DFT results

RbMnAs<sub>3</sub>O<sub>9</sub> (P-6c2, hexagonal) / PBE+U / largest on-site spin moment 4.620 μ_B
CuSn<sub>3</sub>O<sub>4</sub> (Fmm2, orthorhombic) / rev-vdW-DF2 / largest on-site spin moment 0.427 μ_B